Simulation summary

At the transition-state theory on r2SCAN+rVV10 level, tetrakis(ethylmethylamido)hafnium adsorbed on a full inhibitor layer of butylphosphonic acid (bound by BuPO3H2 + OH* → PC4H10O3* + H2O; 3.4 per nm²), less one molecule per cell, on amorphous SiO$_2$ with 4.1 OH per 100 Å² of surface (1.45 nm² surface unit cell, gas-phase pressure of 10 Pa) (remark: not checked against measurements; one patch of a glass that a learned potential made; the slab has a lower form; with estimated vibrations) shows a log10 of the equilibrium fractional coverage by the intact molecule, ignoring reactions (250 °C) of -6.3.